Crystal; System; Method; Remark; Shortest bond length Pt-Pt [Å]; Longest bond length Pt-Pt [Å]; Bond length Pt-N (to the adsorbate) [Å]
bare Pt(111); "surface Pt atom (bonded to 9 Pt, and to N of the adsorbate; 0.2 Å above the adsorbate-free surface's top heavy atom; one of 2 alike) beside the adsorbed product of the step Ti(NMe2)4 → Ti(NMe2)3* + NMe2*, coverage 0.94 per nm²"; r2SCAN+rVV10; "the program warned about the relaxation's electronic state; the product may have lower forms"; 2.73; 2.96; 2.18